DFT results

formula, system, theory, remark, optical effective mass along a (undoped host with as many electrons in rigid bands) [m_e], optical effective mass along b (undoped host with as many electrons in rigid bands) [m_e], optical effective mass along c (undoped host with as many electrons in rigid bands) [m_e]
"substitutionally Ta-doped MgZnO₂ (Pmc21, 6.25% of Zn sites, 1.3×10²¹ cm⁻³)", "ordered alloy, neutral dopant supercell, cell not relaxed after doping (undoped r2SCAN lattice), m site, no spin-orbit", TASK on r2SCAN geometries, "the same calculation in HSE06 missed its lab check; another form is close in energy, and other methods may prefer it; dopant states pin the Fermi level, so the carrier count is an estimate", 0.432, 0.459, 0.445